Simulation summary

amorphous InGaZnO4 (cooled at 270 K/ps), O atom (bonded to 1 In and 2 Ga; 2.74 Å from the defect) at interstitial H (charge -1; as H on metal; nearest metals Ga at 1.6 Å, Ga at 2.3 Å, In at 2.5 Å, Ga at 3.0 Å and Ga at 3.2 Å) by r²SCAN (remark: such values missed their lab check; a learned potential made the glass; usually not the lowest form at this charge) → quadrupole coupling C_Q of ¹⁷O 4.08 MHz, field-gradient asymmetry η 0.32
Si-substituted tetragonal ZrO2 (P42/nmc) with a dopant cation fraction of 12.5% and dopant clustering on neighboring sites, supercell of Zr28Si4O64, σ_ij = 0 for all components by r2SCAN+rVV10 (remark: the tetragonal cell is distorted, and is tetragonal only on average) → mean Born effective charge of Si 4.03 e, mean Born effective charge of Zr 5.36 e, mean Born effective charge of O -2.60 e
free-standing HfO2 slab (parent phase: polar orthorhombic Pca21, orientation: (011), cation layers: 8), P along c, adsorption of 1 OH⁻ on the P+ surface and 1 H⁺ on the P− surface per 37 Å² by r2SCAN+rVV10 (remark: not checked against measurements) → surface stress along the cell's 5.22 Å edge (positive if tensile) -0.26 N/m, surface stress perpendicular to the cell's 5.22 Å edge (positive if tensile) 4.03 N/m, magnitude of the shear surface stress along the cell's 5.22 Å edge 0.09 N/m
amorphous SiO2 with a methylated surface, used as a model of SiOCH, having 2.8 Si-CH3 and 1.4 OH per square nanometer, reaction O-H* + AlEt3 → O-AlEt2* + C2H6 (AlEt3 = triethylaluminium), supercell area of 1.45 nm² by r2SCAN+rVV10 (remark: one patch of a glass that a learned potential made; the slab may have a lower form) → Bader charge of the reacting O atom at the transition state -1.56 e, Bader charge of the reacting H atom at the transition state 0.54 e, Bader charge of the reacting Al atom at the transition state 2.40 e, Bader charge of the reacting C atom at the transition state -0.65 e
the transition state of the gas-phase ligand exchange Ir(acac)(cod) + SiH2Cl2 → Ir(cod)Cl + SiH2ClOC(CH3)(CHC(CH3)(O)), singlet path; acac: acetylacetonate, cod: 1,5-cyclooctadiene by ωB97X-D3(BJ) → Ir-O distance (breaking bond) 2.12 Å, Ir-O Mayer bond order (breaking bond) 0.36, Si-Cl distance (breaking bond) 2.30 Å, Si-Cl Mayer bond order (breaking bond) 0.73, Ir-Cl distance (forming bond) 2.47 Å, Ir-Cl Mayer bond order (forming bond) 0.42
monoclinic Ga2O3, complex formed by substitutional F on the O site and substitutional C on the O site, charge 0, spin 1/2, on the O site with 3 Ga at a mean 1.91 Å and the O site with 3 Ga at a mean 1.87 Å, about C1 symmetry, nucleus: F with 2 Ga at 1.89 to 2.14 Å, part of the defect, 2.99 Å from the atom with the most spin by r2SCAN on HSE06 geometries (remark: this charge is never the stable one) → net spin on the atom (in its Voronoi cell) 0.004 electrons
cubic diamond (C), substitutional Mg, charge state +1, 3 unpaired electrons, free-carrier scattering neglected by PBEsol (partly with r2SCAN force constants) + T-matrix and Boltzmann transport (remark: the same calculation in r2SCAN missed its lab check on dopants that give free carriers; leaves out scattering by the defect's spin or reorientation; from a small supercell, whose images affect the defect strongly) → lattice thermal conductivity at 300 K (1e17 defects/cm³) 2300 W/(m K), lattice thermal conductivity at 300 K (1e18 defects/cm³) 2160 W/(m K), lattice thermal conductivity at 300 K (1e19 defects/cm³) 1560 W/(m K), lattice thermal conductivity at 300 K (1e20 defects/cm³) 622 W/(m K)
Sc-doped wurtzite GaN with Sc on 16.7% of cation sites, filling adjacent (0001) planes one after another, supercell of Ga40Sc8N48, σ_ij = 0 for all components by PBEsol (remark: the same calculation in r2SCAN+rVV10 missed its lab check) → optical permittivity perpendicular to c 6.14, optical permittivity along c 6.19
the aqueous cleavage of the B-N bond of B(OH)2-NHB(NH2)2 (a cluster model of boron nitride) by acid hydrolysis with H3O⁺, 3 further explicit waters, etchant at 1 mol/L, associative path by PBE0-D3(BJ)/SMD//B3LYP-D4 (remark: this method missed its lab check) → Gibbs energy barrier at 25 °C (largest rise from the reactants or any minimum reached first) 50.9 kJ/mol, log10 of the Eyring rate per bond in s⁻¹ (25 °C, 1 mol/L of etchant) 3.9
CH3C(O)CC(CH3)O(a) → CH3C(O)CC(CH2)O(a) + H(a) on the Ir(211) facet by rev-vdW-DF2 (remark: not checked against measurements) → reaction energy (each species adsorbed separately) -0.12 eV
SiCH3 on the (0001) surface of cobalt by r2SCAN+rVV10//rev-vdW-DF2 (remark: the same calculation in rev-vdW-DF2 missed its lab check) → formation energy (against CH4(g), SiH4(g) and H2(g)) -0.66 eV
gaseous SnH2Br2, name: dibromodihydridotin by ωB97X-D3(BJ) → Sn-H distance (center to ligand) 1.690 Å, Sn-Br distance (center to ligand) 2.447 Å, Br-Sn-Br angle 107 degrees, Br-Sn-H angle 108 degrees, H-Sn-H angle 117 degrees
wurtzite AlN with Hf on 12.5% of the cation sites and compensating vacancies on 4.17% of the cation sites, stress-free, one quasi-random Al40Hf6N48 cell by HSE06 (remark: this method missed its lab check) → calculated band gap (counting any defect levels) 4.03 eV
isolated neutral Mo–Cd diatomic system, lowest-energy state found, with respect to the isolated atoms by scalar-relativistic LDA (remark: not checked against measurements) → interaction energy (2.4 Å apart) -0.128 eV, interaction energy (2.6 Å apart) -0.559 eV, interaction energy (2.8 Å apart) -0.665 eV
electron-attachment-induced dissociation of gaseous NCl into Cl⁻ and a neutral nitrogen atom by PBE0-D3(BJ)//ωB97X-D3(BJ) (remark: not checked against measurements) → thermochemical threshold energy at 0 K -0.52 eV
amorphous In-Ga-Zn-O (In:Ga:Zn = 1:1:4), In atom (bonded to 5 O; 3.60 Å from the defect) at an O vacancy holding one H (charge +1; as H on metal; the missing O was bonded to 1 Ga and 3 Zn; nearest metals Ga at 1.7 Å, Zn at 1.9 Å, Zn at 2.5 Å, Zn at 2.6 Å and Zn at 3.2 Å) by LAK on r2SCAN geometries (remark: such values missed their lab check, which had only other elements; a learned potential made the glass; includes a lasting rearrangement of the glass) → quadrupole coupling C_Q of ¹¹⁵In 161 MHz
SiI* dissociation to I* and Si* on Si-terminated IrSi(011) (indexed with b < a < c) by rev-vdW-DF2 (remark: this method missed its lab check; an adsorbate has partly split) → activation barrier from the adsorbed reactant 0.05 eV
gaseous SiH3(SH), name: (sulfanyl)silane by PBE0-D3(BJ)//ωB97X-D3(BJ) (remark: not checked against measurements; the ion is at best metastable) → adiabatic electron affinity -0.40 eV, anion vertical detachment energy 1.22 eV
Al(CH3CH(CH2)CH3)2(Cp)* → Al(CH3CH(CH2)CH3)(Cp)* + CH3CH(CH2)CH3* on the Al/Co-terminated CoAl(110) surface by optB88-vdW//rev-vdW-DF2 (remark: this method puts whole depositions too far uphill; the program warned about an electronic state) → reaction energy (each species adsorbed separately) -0.43 eV
gas-phase dissociative ionization e⁻ + BMe3(PH3) → BMe3 + PH3⁺ + 2 e⁻ by PBE0-D3(BJ)//ωB97X-D3(BJ) (remark: not checked against measurements) → thermochemical threshold energy at 0 K 9.88 eV
As2Se3 [C2/m], Sn on As's site, on the 4i site with 6 Se neighbours at a mean 2.68 Å by r2SCAN+rVV10 with HSE06 band edges (remark: a further charge may be stable; this method missed its lab check) → highest stable charge 1 e, lowest stable charge 0.00 e
amorphous In2O3, In atom (bonded to 6 O; 2.72 Å from the defect) (the higher in shift of 2 such) at interstitial H (charge +1; as a hydroxyl; nearest metals In at 2.7 Å, In at 2.7 Å, In at 2.7 Å, In at 2.8 Å and In at 2.9 Å) by r²SCAN (remark: not checked against measurements; a learned potential made the glass; without the cell's charged background, about 0.2 eV higher per unit of positive charge; with the core hole its sign may differ) → initial-state In 1s binding-energy shift (relative to its element's mean in the defect-free film) 0.15 eV, initial-state In 1s binding-energy shift (relative to the same atom without the defect) 0.26 eV
hydroxylated monoclinic ZrO2(-111) with 4.5 bridging OH nm⁻², reaction [C4H10O3P]H* + HfCl4 → [C4H10O3P]HfCl3* + HCl at a full inhibitor layer of butylphosphonic acid (bound by BuPO3H2 + OH* → PC4H10O3* + H2O; 4.5 per nm²), less one molecule per cell,, supercell area of 1.33 nm² by r2SCAN+rVV10 (remark: an unconfirmed saddle; the reference layer relaxed to a lower form) → Bader charge of the reacting O atom at the transition state -1.45 e, Bader charge of the reacting H atom at the transition state 0.48 e, Bader charge of the reacting Hf atom at the transition state 2.48 e, Bader charge of the reacting Cl atom at the transition state -0.49 e
gas-phase electron-impact dissociative ionization e + WOF → WO⁺ + F + 2e by B2GP-PLYP-D3(BJ)//ωB97X-D3(BJ) (remark: not checked against measurements) → thermochemical threshold energy at 0 K 13.68 eV